Formula; System; Functional; Remark; Result
beta-silicon nitride; defect pair of a Ge substitutional on Si and an interstitial O atom, charge 0, atom: Ge with 4 N at 1.80 to 1.88 Å, part of the defect; DFT-r2SCAN; -; ground-state Bader charge of Ge 2.18 e
bare a-InGaZnO4 surface; F atom (bonded to 2 Zn of the surface) of reacted ClF3 (split into ClF2 (on In and O) and F (on Zn)), surface coverage 0.86 nm⁻²; PBEsol ΔSCF on r2SCAN+rVV10 geometries; "not checked against measurements; one small patch, and a learned potential made the glass; other products may be lower"; F 1s CLS w.r.t. site-averaged Cl-bound F in ClF3(g) -3.40 eV